Simulation summary

LDA (VWN) predicts that NbWS₃Te in No. 156 has an electronic DOS in a window of about ±0.2 eV centered on the Fermi energy of 0.465 states/eV per atom.
DFT (PBEsol) predicts that ordered Si₂.₅Ge₀.₅C₂ in No. 8 (+6.75% shear, axes [100] and [010]) has an electronic DOS in a window of about ±0.2 eV centered on the Fermi energy of 0.109 states/eV per atom.